DFT results

According to PBEsol+D3(BJ), Al3Ga2NPAs3 (#8) (remark: doubtful: it includes the strain energy of another functional's geometry) has a formation energy referenced to the Cm phases of Ga5NPAs3 and Al5NPAs3 of 44.61 meV/atom.